- In diffusion along the coincidence interface of Ir(111) with Ti-terminated TiN(111), matched at 16:13 surface cells, rotated by 13.9°, TiN strained by 0.8% and 0.8%: DFT (r2SCAN) (remark: this method missed its lab check; an idealized interface) energy of the substitutional In above the most stable state of In there 0.00 eV